First-principles data

PBEsol run on ordered Hf0.5Zr0.5NCl, Te_Cl center (next to 3 Hf and 3 N) in a sheet, 1 out of 8 finished: workfunction = 5.9 eV